- orthorhombic F2I2Ru (space group Cmmm, #65): rVV10 (remark: not the ground state) net magnetic moment μ 0.20 Bohr magnetons per atom
- monoclinic BiSbSe4 (space group C2/m, #12): rev-vdW-DF2 theoretical electronic band gap 0.00 eV
- triclinic Ca4N4Ti (space group P-1, #2): DFT-HSE06 theoretical direct gap E_g,dir 2.621 eV
- LiTmS2 (space group R-3m): DFT-PBEsol theoretical electronic band gap 0.00 eV